Calculated properties

ordered Na0.5Li0.5PO3 (C2/c) by r²SCAN => P 3p orbital occupancy per atom 1.2, occupied P 3p band center relative to the valence band maximum -5.32 eV, O 2p orbital occupancy per atom 5.1, occupied O 2p band center relative to the valence band maximum -2.48 eV